Calculated properties

GdCuCd [P31m, trigonal], Zn at the Cu position (Zn$_\text{Cu}$) (6-fold site), substitution level 1/9 by DFT-PBEsol (remark: doubtful) => total magnetization of the cell 65.09 μB
CsFeF$_{4}$ [P4/nmm, tetragonal], neutral Cs monovacancy (V$_\text{Cs}$) (site 1 of 2), supercell of 24 atoms by LAK (remark: not the ground state) => total magnetization of the cell 19 μB, maximum atom-resolved spin moment 4.160 μB
RbSbO$_{2}$ [C2/c, monoclinic], neutral Sb monovacancy (V$_\text{Sb}$), supercell of 32 atoms by r2SCAN+D4 => total magnetization of the cell 1 μB, maximum atom-resolved spin moment 0.207 μB
zircon LuVO$_{4}$, Al at the vanadium position (Al$_\text{V}$), substitution level 1/6 by AM05 => total magnetization of the cell 2 μB, maximum atom-resolved spin moment 0.389 μB
Cs2MoOBr5 [I4mm], S substituting for O, 1 in 4 by r2SCAN+rVV10 => total magnetization of the cell 4 μB, maximum atom-resolved spin moment 0.781 μB
InGaSe$_{2}$ [P3m1, trigonal], neutral Ga monovacancy (V$_\text{Ga}$) (site 2 of 2), supercell of 32 atoms by rev-vdW-DF2 (remark: doubtful: the moment doesn't fit the electron count, so bands are partly filled on this k-mesh) => total magnetization of the cell 0.552 μB, maximum atom-resolved spin moment 0.044 μB
BaZnS$_{2}$O$_{8}$ [P$\bar{3}$, trigonal], neutral S monovacancy (V$_\text{S}$), supercell of 36 atoms by r2SCAN+D3(BJ)-ATM => total magnetization of the cell 6 μB, maximum atom-resolved spin moment 1.406 μB
Ru$_{4}$NiAl$_{5}$ [P4/mmm, tetragonal], Fe at the Ni position (Fe$_\text{Ni}$), substitution level 1/4 by DFT-PBEsol (remark: doubtful) => total magnetization of the cell 0.951 μB